First-principles data

We ran r²SCAN on TaNiAu₂ (P4mm, No. 99) and found that its mean Bader basin volume (Ta) is 14.1 Å³, its mean Bader basin volume (Ni) is 12.3 Å³ and its mean Bader basin volume (Au) is 18.3 Å³. When NaPtO₃ (R3̄, No. 148) is calculated with r²SCAN, the mean Bader basin volume (Na) is 8.3 Å³, the mean Bader basin volume (Pt) is 12.1 Å³ and the mean Bader basin volume (O) is 14.1 Å³.